formula & symmetry & system & functional & remark & lattice contribution to the thermal conductivity along a within one grain of size 100 nm [W/(m·K)] & b-axis κ$_{ph}$ within one 100 nm crystallite [W/(m·K)] & grain-interior phonon thermal conductivity parallel to c at 100 nm grain size [W/(m·K)] \\
\hline
glaserite-type Na$_3$Fe(PO$_4$)$_2$ & - & temp. 300 K & r²SCAN+U & - & 1.9 & 1.8 & 1.5 \\
CsGdSiS$_4$ & P2$_1$2$_1$2$_1$, orthorhombic & temp. 300 K & r²SCAN+rVV10 & - & 0.81 & 1.3 & 0.41 \\
SmZrF$_7$ & P2$_1$, monoclinic & temp. 300 K & r²SCAN & - & 0.97 & 1.1 & 0.87 \\
ZrCuSiAs-type LaMnAsO & - & temp. 300 K & r²SCAN & - & 8.7 & 8.7 & 2.2 \\
Cu$_2$CrS$_4$ & P$\bar{4}$2m, tetragonal & temp. 600 K & r²SCAN+rVV10 & - & 4.1 & 4.1 & 0.67 \\
Na2Te2O7 & Imma & at 300 K & r²SCAN & - & 2.3 & 2.7 & 2.1 \\
hexagonal MnInO$_3$ & P6$_3$cm, hexagonal & temp. 300 K & r²SCAN+U & - & 3.6 & 3.6 & 4.8 \\
CdZnGe$_2$As$_4$ & I$\bar{4}$, tetragonal & temp. 600 K & r²SCAN & - & 2.5 & 2.5 & 2.3 \\
Hf$_2$TiNi$_2$Pd$_2$As$_4$ & Pm, monoclinic & temp. 600 K & r²SCAN & metallic, and in good metals electrons carry most of the heat; the lattice part leaves out scattering by electrons, so may be too high & 1.3 & 1.9 & 1.6 \\
inverse spinel MgGa$_2$O$_4$ & Imma, orthorhombic & temp. 600 K & r²SCAN & - & 8.0 & 7.4 & 6.8 \\
Zr$_3$Pt$_4$Sb$_4$ & I$\bar{4}$2m, tetragonal & temp. 600 K & r²SCAN & - & 2.6 & 2.6 & 2.3 \\
NiP$_2$O$_6$ & C2/c, monoclinic & temp. 600 K & r²SCAN+U & - & 1.4 & 1.6 & 1.4 \\
MgAs$_2$O$_6$ & P$\bar{3}$1m, trigonal & temp. 600 K & r²SCAN & - & 8.8 & 8.8 & 3.4 \\
Mg$_2$GeO$_4$ & Imma, orthorhombic & temp. 600 K & r²SCAN & - & 5.6 & 7.5 & 6.2 \\
VO(SeO$_3$) & P2$_1$/c, monoclinic & temp. 600 K & r²SCAN+U & - & 1.4 & 2.0 & 2.3 \\
K$_2$Ca$_3$Si$_3$O$_{10}$ & C2/c, monoclinic & temp. 300 K & r²SCAN & - & 1.7 & 1.2 & 1.4 \\
Ca$_5$MgSe$_6$ & C2/m, monoclinic & temp. 300 K & r²SCAN+rVV10 & - & 4.3 & 3.8 & 4.3 \\
Al$_2$CrO$_5$ & C2/c, monoclinic & temp. 300 K & r²SCAN+U & - & 7.8 & 9.3 & 11 \\
AlGeO$_3$ & P$\bar{3}$1m, trigonal & temp. 600 K & r²SCAN & - & 12 & 12 & 5.1 \\
BaErCuSe$_3$ & Cmcm, orthorhombic & temp. 600 K & r²SCAN+rVV10 & - & 1.5 & 0.64 & 0.83 \\
usovite (Ba$_2$CaMgAl$_2$F$_{14}$) & - & temp. 600 K & r²SCAN & - & 0.93 & 1.2 & 1.1 \\
LaCrTeO$_6$ & P$\bar{3}$1c, trigonal & temp. 600 K & r²SCAN+U & - & 3.7 & 3.7 & 2.6 \\
BeCN$_2$ & I$\bar{4}$m2, tetragonal & temp. 600 K & r²SCAN & - & 19 & 19 & 16 \\
AmOBr & P4/nmm, tetragonal & temp. 600 K & r²SCAN+rVV10 & - & 2.8 & 2.8 & 0.36 \\